According to r2SCAN, UPd2Al3 (space group P6/mmm) (remark: not the ground state) has a formation enthalpy of -0.7 eV per atom.
At the PBEsol level, rosiaite (lead metaantimonate) (uniaxial strain ε = +1.5% along [1-100]) shows a hole effective mass (harmonic mean over directions) of 0.678 mₑ, a strain energy of 1.477 meV/atom and a σ_uniaxial (tensile > 0) of 2.253 GPa.
According to PBEsol, AlCo2Mo2 (space group Immm, no. 71) (remark: without LO-TO splitting) has an ω_max(Γ) of 462 1/cm.
At the HSE12s level, Ir2Cu2Ag2Ni (space group P1, no. 1) (P1 ordered phase, 46% dissimilar pairs) (remark: doubtful: it includes the strain energy of another functional's geometry) shows a total energy with respect to the Cm configuration with 82% unlike-atom pairs of -142.9 meV/atom.
At the r2SCAN level, Ta2VAlO8 (space group I-4, no. 82) shows a volume of 10 Å3/atom.
According to HSE06, SnLa4AsTe2 (space group P2/m, no. 10) has a volume of 33 Å3/atom.
According to r2SCAN, InZn3Ca (space group I4mm, no. 107) ((100) biaxial strain, ε = -1%) has a density of states N(E) averaged over approximately EF ± 0.2 eV of 0.393 states/eV per atom, a strain energy of 1.198 meV/atom and a mean in-plane normal stress in the tension-positive convention of -0.817 GPa.
At the r2SCAN level, Nb2MoO8 (space group Cmm2) shows a volume of 14 Å3/atom.